Computed values

r²SCAN predicts that Ti6AlSiC4 (space group P-6m2) (+1% biaxial strain in the (0001) plane) has an energy relative to the unstrained structure of 2.873 meV atom⁻¹ and a ⟨σ_∥⟩ (tension positive) of 3.929 GPa.
r²SCAN predicts that ordered RuGe0.25Si0.75 (space group R3) (ε_[0001] = +1.2%, uniaxial) has an energy relative to the unstrained structure of 1.946 meV atom⁻¹ and a uniaxial stress (+ tensile, − compressive) of 3.954 GPa.
PBEsol gives LaLuO3 (space group P21/m) (biaxially strained by +1% in the (001) plane) an energy relative to the unstrained structure of 0.834 meV atom⁻¹ and a ⟨σ_∥⟩ (tension positive) of 1.087 GPa.
GFN1-xTB (tight binding) predicts that CNTi2V2 (space group C2/m) (biaxially strained by +1% in the (001) plane) has an energy relative to the unstrained structure of 2.361 meV atom⁻¹ and a ⟨σ_∥⟩ (tension positive) of 2.844 GPa.